Crystal  Symmetry  Functional  Result
GeReO4  P2/c  r2SCAN  K_0 249 GPa
FeNiLa2O6  R-3, rhombohedral  r²SCAN+U  mass per unit volume 6.88 g/cm^3; decomposition energy (negative if stable) 8 meV per atom; DOS at E_F 0.12 per eV per atom
Ni2Ag3F7  Amm2, orthorhombic  r²SCAN+U  calculated E_gap 1.77 eV
BeNiTi  Cmcm, orthorhombic  r2SCAN  average volume per atom 11.5 Å^3/atom